Calculated properties

Compound  Theory  Remark  Common logarithm of an upper bound on the high-pressure-limit reaction probability per collision at 100 °C  Common logarithm of an upper bound on the high-pressure-limit reaction probability per collision at 200 °C  Common logarithm of an upper bound on the high-pressure-limit reaction probability per collision at 300 °C  Common logarithm of an upper bound on the high-pressure-limit reaction probability per collision at 400 °C
ligand-exchange pathway from BH(CH3)2 + AlH3 to BH2CH3 + AlH2(CH3) in the gas phase  collision-limit rate theory on ωB97M-V//ωB97X-D3(BJ)  not checked against measurements; no saddle was found, and the real rate may be far lower; the pair may be trapped as a complex  -0.6  -0.4  -0.2  -0.2